DFT results

r²SCAN gives Ca2MnZnO2SeS [P3m1] a directionally averaged hole effective mass (harmonic mean) of 0.594 m₀ and a largest local magnetic moment (spin contribution) of 4.356 μ_B. rev-vdW-DF2 gives ZrP2O6H2 [P-3m1] (-0.8% (0001) biaxial strain) (remark: doubtful) a directionally averaged hole effective mass (harmonic mean) of 1.875 m₀. LDA (VWN) predicts that MgSnN2 (magnesium tin nitride) [R-3m] has a directionally averaged hole effective mass (harmonic mean) of 0.978 m₀. LDA gives C8H6Br4 [P-1] a directionally averaged hole effective mass (harmonic mean) of 2.132 m₀. GGA-PBEsol predicts that Ag2SbGaTe4 [C2] (remark: doubtful: it relaxed to a cell whose proportions differ from the given one's by over 8%) has a directionally averaged hole effective mass (harmonic mean) of 0.447 m₀. r²SCAN predicts that MgSiS3 [C2/c] has a directionally averaged hole effective mass (harmonic mean) of 1.127 m₀. N12 predicts that PbSrPBr [R3m] has a directionally averaged hole effective mass (harmonic mean) of 0.796 m₀, a shear modulus (VRH average) of 12.66 GPa, an isotropic Young's modulus in the Voigt–Reuss–Hill (VRH) scheme of 31.64 GPa, a C11 of 57.71 GPa and a C12 of 15.87 GPa. GGA-PBEsol predicts that InVO4 [Cmcm] (+3% biaxial strain in the (001) plane, other dimensions held) has a directionally averaged hole effective mass (harmonic mean) of 2.045 m₀, an elastic strain energy of 16.00 meV per atom and an average in-plane stress (σxx + σyy)/2 (tensile > 0) of 6.034 GPa. r²SCAN gives monoclinic Ba2BiTaO6 (+3% (010) biaxial strain, out-of-plane dimension fixed) (remark: doubtful) a directionally averaged hole effective mass (harmonic mean) of 0.430 m₀. rVV10 gives fcc Ar [Fm-3m] (remark: doubtful) a directionally averaged hole effective mass (harmonic mean) of 2.315 m₀. r²SCAN predicts that Rb2TaNbO6 [Imm2] (+2.25% [010]/[100] shear strain) (remark: doubtful) has a directionally averaged hole effective mass (harmonic mean) of 1.655 m₀. SCAN+rVV10 gives C22H32S4 [P-1] a directionally averaged hole effective mass (harmonic mean) of 2.014 m₀. GGA-PBEsol predicts that GaAl4As4Sb [Imm2] (+1.5% (001) biaxial strain) has a directionally averaged hole effective mass (harmonic mean) of 0.201 m₀, an elastic strain energy of 3.253 meV per atom and an average in-plane stress (σxx + σyy)/2 (tensile > 0) of 1.448 GPa. GGA-PBEsol gives Sr2Lu2O5 [P4/mmm] (remark: doubtful) a directionally averaged hole effective mass (harmonic mean) of 1.528 m₀. SCAN gives Cs2SnCl2At2 [I4/mmm] (pressure: 2 GPa) a directionally averaged hole effective mass (harmonic mean) of 0.249 m₀. r²SCAN predicts that anti-K2NiF4-type K4OBr2 (remark: doubtful) has a directionally averaged hole effective mass (harmonic mean) of 1.597 m₀.